{"formula": "TaVIr10", "sg": "No. 12", "xc": "DFT (LDA)", "remark": "doubtful: it includes the strain energy of another functional's geometry", "energy of mixing from VIr5 and TaIr5 in the Cmmm structure [meV/atom]": 7.925}